Calculated properties

- ZnHgS₂ (R3m, #160): r2SCAN+rVV10 r2SCAN Boltzmann-transport lattice thermal conductivity κl along the best-conducting direction at 300 K 1.83 W/(m K)
- LiNbO3-type zinc tin trioxide: DFT (r2SCAN) r2SCAN Boltzmann-transport lattice thermal conductivity κl along the best-conducting direction at 300 K 8.82 W/(m K)